Calculated properties

FeBi₂ in I4/mcm, no. 140, (110) surface plane by r2SCAN -> surface energy 0.1 J/m²
stannite Cu₂CdSiTe₄ in I4̄2m, no. 121 by r²SCAN, on the structure from r²SCANh -> r2SCAN electronic dielectric constant ε_∞ 10.61